Simulation summary

BiPb₂O₂I₂F (P4/nmm, No. 129) by r2SCAN+rVV10 -> bulk modulus 32 GPa
InZn₄ (Cmcm, No. 63) by r²SCAN -> mass density 7.43 g/cm^3, energy relative to competing phases 69 meV/atom, E_coh 1.59 eV/atom, electronic density of states at the Fermi level N(E_F) 0.32 per eV per atom